First-principles data

When ZnBeSi2N4 [Pc, monoclinic] is calculated with an optimally tuned hybrid with spin-orbit coupling, the calculated bandgap is 6.70 eV.
We ran r²SCAN on KV4O10 [Cmcm, orthorhombic] and found that its calculated bandgap is 0.00 eV.